Simulation summary

| Formula | System | Functional | Remark | Result |
|---|---|---|---|---|
| amorphous phosphosilicate with a 1:8 phosphorus-to-silicon atom ratio (represented by Si32P4O74) | reaction Si-O + NH3 → Si-NH2 + H-O of one molecule with one Si-O bond, one representative site, d(Si–O) = 1.61 Å, ∠Si–O–Si = 156°, attacked Si bound to 4 O, leaving O to 2 Si | PBE0-D3(BJ) on r2SCAN+rVV10 geometries | not checked against measurements; the glass is a bond-switching model | energy of the pre-reaction complex relative to the gas-phase molecule and the bare glass -0.14 eV |
| clean (110) surface of RuAl | C atom (bonded to 2 H, O and C; one of 4 alike) of intact adsorbed Si(OEt)4, coverage 1.00 × 10¹⁴ cm⁻² | r2SCAN+rVV10 | at best metastable, as a reacted form is lower | shortest C-H bond distance 1.09 Å; maximum C–H bond length 1.10 Å; C-O bond distance 1.43 Å; bond distance R(C–C) 1.51 Å; z − z(top heavy atom of the adsorbate-free surface) 3.0 Å |
| gaseous Nb(OH)3 | name: trihydroxoniobium | ωB97M-V//ωB97X-D3(BJ) | not checked against measurements; a ground state's spin is unsure | IE_v 6.44 eV; IP_ad 6.37 eV; electron affinity (adiabatic) 0.28 eV |
| Br in place of one Si atom 3.0 Å below the Co/Si-terminated CoSi(100) surface | - | RPBE on rescaled rev-vdW-DF2 geometries | the same calculation in rev-vdW-DF2 missed its lab check on pure metals | segregation energy E_seg with respect to the same type of site at a depth of 4.4 Å (negative if this site is favoured) -0.34 eV |